First-principles data

We ran scalar-relativistic r²SCAN on an isolated neutral Os–Bi atom pair (lowest-energy state found, zero impact parameter, as a function of c.m. collision energy) (remark: not checked against measurements; lacks spin-orbit coupling, which matters here) and found that its distance of closest approach r_0 at E = 1 eV is 2.013 Å, its distance of closest approach r_0 at E = 3 eV is 1.936 Å, its distance of closest approach r_0 at E = 10 eV is 1.786 Å, its distance of closest approach r_0 at E = 30 eV is 1.582 Å and its distance of closest approach r_0 at E = 100 eV is 1.307 Å.
We ran r²SCAN on r²SCAN+rVV10 geometries on intact adsorbed HNMe2 on amorphous Si3N4 bearing 4.3 NH2 groups and 4.3 NH groups per square nanometer (adsorbed at an areal density of 0.86/nm²) (remark: one small patch, and a learned potential made the glass; the surface is metastable, as it has a lower form) and found that its adsorbate-induced vacuum level shift relative to the adsorbate-free surface is -0.31 eV.
When an O atom (bonded to 3 Zn; 3.41 Å from the defect) at an O vacancy (charge 0; the missing O was bonded to 1 In and 3 Zn; nearest metals Zn at 1.7 Å, In at 1.9 Å, Zn at 1.9 Å, Zn at 2.2 Å and Zn at 3.0 Å) in indium zinc oxide (amorphous, 1 In per 3 Zn) is calculated with HSE06 on r²SCAN geometries (remark: such values missed their lab check; a learned potential made the glass; it may ionize in a larger cell), the ¹⁷O C_Q is 4.52 MHz.
We ran HSE06 on cation-codoped polar orthorhombic HfO2 containing Gd (12.5% of cation sites) and Ta (12.5% of cation sites) (cell and ions relaxed to zero stress, single Hf24Gd4Ta4O64 SQS cell, single-domain state, 1 along the long axis, 3 along P measured from the fluorite phase) (remark: not checked against measurements) and found that its elastic tensor component C44 is 90 GPa, its elastic tensor component C55 is 74 GPa and its elastic tensor component C66 is 120 GPa.
We ran r²SCAN+rVV10 on Sr-Ge co-doped wurtzite GaN with 25% Sr and 25% Ge on the cation sites (no applied stress, one SQS realization with cell contents Ga24Sr12Ge12N48) and found that its effective coordination number of Ga is 3.7, its mean bond length around Ga is 1.958 Å, its effective coordination number of Sr is 4.2, its mean bond length around Sr is 2.449 Å, its effective coordination number of Ge is 3.7 and its mean bond length around Ge is 1.881 Å.
We ran PBE0-D3(BJ) on gaseous PBr2 and found that its r(P-Br) between the central atom and the ligand is 2.199 Å, its intrinsic atomic orbital (IAO) charge of the central P atom is 0.27 e and its central-atom P charge from Bader charge analysis is 0.72 e.
We ran r²SCAN+rVV10 on the band of the bend of OH bonded to three Mg (the lower in wavenumber of 2 such; 2 modes per cell) at the reacting site after the step O-H* + HfCl4 → O-HfCl3* + HCl on hydroxylated MgO(111), with 13.1 bridging OH per nm² (0.9 nm² cell) (remark: not checked against measurements; the product may have lower forms; less sure, as it couples to atoms that were held) and found that its infrared intensity per cell for polarization perpendicular to the surface is 6.2 km/mol.
We ran ωB97M-V/C-PCM//B3LYP-D4 on the aqueous cleavage of the Si-N bond of Si(OH)3-N(SiH3)2 (a cluster model of silicon nitride) by water (helped by NH4⁺) (3 additional explicit water molecules, 1 M etchant, associative mechanism) (remark: this method missed its lab check; the change with temperature is unreliable; ωB97M-V's Si-N barriers are far below those from measured etch rates) and found that its log10(k_Eyring/s⁻¹) per bond at 80 °C with 1 mol/L etchant is -4.3.
We ran rev-vdW-DF2 on an ordered monolayer of the phosphonic acid C8H19O3P (R-PO(OH)2 → RPO3* + H2, R = octyl) on pristine (110) facet of Mo (Γ = 3.58 molecules nm⁻², 1/cell) and found that its number of gauche defects in the tails is 0 per cell, its average number of bonds formed with the substrate is 5 per molecule and its mean O_ads–Mo_surf bond length is 2.25 Å.
When an O atom (in CO; bonded to C) of reacted COS (split into CO (on Ir) and S (on Ir)) on Ir(111), with a quarter layer of O in fcc hollows (2×2) (coverage 0.98 per nm²) is calculated with PBEsol ΔSCF on r²SCAN+rVV10 geometries (remark: its lab check passed, but had no case like this; other products may be lower), the O 1s BE (vs. E_F, one-point calibration to experiment) is 532.21 eV.
When an N vacancy near the SiO2/Si3N4 interface (d = 3.6 Å from interface 2 into a-Si3N4, local coordination 3 × Si) is calculated with TASK (remark: one site in one model; the same calculation in HSE06 missed its lab check), the ε(0/-1) − E_VBM, a-Si3N4 is 2.67 eV.
When an isolated pair of neutral Ca and Zr atoms (lowest electronic state found, head-on collision, by centre-of-mass energy) is calculated with scalar-relativistic CCSD(T) (remark: not checked against measurements), the distance of closest approach r_0 at E = 3 eV is 1.979 Å, the distance of closest approach r_0 at E = 10 eV is 1.664 Å, the distance of closest approach r_0 at E = 30 eV is 1.377 Å, the distance of closest approach r_0 at E = 100 eV is 1.070 Å, the distance of closest approach r_0 at E = 300 eV is 0.816 Å and the distance of closest approach r_0 at E = 1000 eV is 0.564 Å.
We ran r2SCAN on the Cr_Ga defect in GaAs (gallium arsenide) (spin-polarized, total moment 2 μB at charge state +1 and 3 μB at charge state 0) (remark: may be a broken-symmetry spin state; such barriers missed their lab check, and real ones can be far lower) and found that its nonradiative electron capture barrier in the Marcus approximation, charge state +1 before capture is 0.95 eV, its classical barrier to hole trapping by the defect in charge state 0, from configuration-coordinate curves is 0.00 eV and its hole capture barrier from Marcus theory (initial charge state 0) is 0.00 eV.
We ran LC-ωPBE-D3(BJ)/SMD//B3LYP-D4 with no outer waters on the aqueous conversion of [MoO2(C2O4)(OH)(H2O)]⁻ (distorted octahedral, singlet, ligand bound by 2 carboxyl O) to [MoO2(C2O4)(OH)]⁻ (trigonal bipyramidal, singlet, ligand bound by 2 carboxyl O) (balanced by liquid water; ligand, in any protonation state: oxalate) (remark: not checked against measurements) and found that its ΔG° at 25 °C is -1.7 kJ mol⁻¹.
When the reaction Hf(NMe2)4 → C8H23HfN4* + H* (by C-H scission; Hf(NMe2)4 = tetrakis(dimethylamido)hafnium) at a full inhibitor layer of acetylacetone (enol) (bound by Hacac → C5H7O2* + ½ H2; 2.4 per nm²) on clean (111) surface of platinum (in-plane cell area 1.67 nm²) is calculated with rev-vdW-DF2//r²SCAN+rVV10 (remark: not checked against measurements), the apparent activation energy relative to the separated reactants is -0.07 eV, the ΔE‡ (from the adsorbed state) is 0.62 eV, the change in transition-state energy due to the inhibitor (inhibited − uninhibited, most favorable site on each) is 2.70 eV and the adsorbed-product state energy with respect to the isolated reactants is -0.71 eV.
When gaseous Co(SiH3)(CO)2 (name: dicarbonyl(silyl)cobalt) is calculated with ωB97M-V without VV10//ωB97X-D3(BJ) (remark: a ground state's spin is unsure), the dipole moment is 4.09 D.
We ran PBE0-D3(BJ)//ωB97X-D3(BJ) on the gas-phase ion-pair formation e⁻ + CH2FCN → CH2FC⁻ (as loosely held pieces) + N⁺ + e⁻ (parent molecule: fluoroacetonitrile) (remark: not checked against measurements) and found that its thermodynamic energy threshold E_thr at 0 K is 19.19 eV.
We ran r²SCAN-D4//ωB97X-D3(BJ) on the gas-phase dissociative electron attachment e⁻ + BMe3 → BMe2⁻ + CH3 (remark: not checked against measurements) and found that its thermodynamic energy threshold E_thr at 0 K is 4.23 eV.
When the gas-phase dissociation InCl2(NEt2)⁻ → InCl(NEt2) + Cl⁻ is calculated with ωB97M-V//ωB97X-D3(BJ) (remark: not checked against measurements), the energy change on dissociation at 0 K is 1.91 eV.
We ran r²SCAN+rVV10 on tetragonal P42/nmc ZrO2 (epitaxially strained to the (001) plane of the polar phase at 0% biaxial strain, in its own lowest-energy orientation) (remark: not checked against measurements) and found that its direction-averaged optical permittivity is 5.08.
When the reaction Ru(tmm)(CO)3 → C7H5O3Ru* + H* (by C-H scission; Ru(tmm)(CO)3 = tricarbonyl(trimethylenemethane)ruthenium) at a full inhibitor layer of butanethiol (bound by BuSH → C4H9S* + ½ H2; 5.7 per nm²) on bare Ru(0001) (1.57 nm² cell, gas at 10 Pa) is calculated with transition-state theory on r²SCAN+rVV10 (remark: not checked against measurements; from a constrained structure, not a true saddle; the final products' energy is unknown; the inhibitors move aside, over an unknown barrier; with estimated vibrations), the log10(r_net / s⁻¹) per site at 150 °C, competing reactions neglected is -52.9, the log10(r_net / s⁻¹) per site at 250 °C, competing reactions neglected is -43.0 and the log10(r_net / s⁻¹) per site at 350 °C, competing reactions neglected is -36.3.
When the CH2CH* fragmentation step giving CH2* + CH* on a TiN(100) slab with an N/Ti mixed termination is calculated with harmonic transition-state theory on RPBE//rev-vdW-DF2, the log₁₀ of the forward rate constant k_f (s⁻¹) at 200 °C is -13.9, the log₁₀ of the forward rate constant k_f (s⁻¹) at 300 °C is -9.3, the log₁₀ of the forward rate constant k_f (s⁻¹) at 400 °C is -6.1 and the log10 of the site-normalized backward rate constant in s⁻¹ at unit coverages, 300 °C is 10.4.
When gaseous SnMe2⁻ (doublet, anion of: dimethyltin) is calculated with ωB97X-D3(BJ), the center-to-ligand Sn-C separation is 2.241 Å and the angle between two Sn–C bonds is 91 deg.
We ran r2SCAN on a Ga atom (bonded to 4 O; 3.59 Å from the defect) at interstitial H (charge -1; as H on metal; nearest metals Ga at 1.6 Å, Ga at 3.3 Å, Zn at 3.5 Å, Zn at 3.5 Å and Ga at 3.6 Å) in amorphous InGaZnO4 of low density (4.75 g/cm³) (remark: not checked against measurements; a learned potential made the glass; usually not the lowest form at this charge; includes a lasting rearrangement of the glass; without the cell's charged background, about 0.2 eV higher per unit of positive charge; with the core hole its sign may differ) and found that its Ga 1s binding energy shift without final-state effects, relative to the Ga average in the defect-free film is 0.26 eV and its ΔE_B(Ga 1s, initial state) with respect to the same site in the defect-free cell is 0.00 eV.